formula; case; theory; remark; stretching force constant between erbium and each of its 4 nearest arsenic atoms [eV/Å²]
InAs; Er substituting for In, charge-neutral; DFT-PBEsol; the host's gap nearly or wholly closes in this functional; 6.0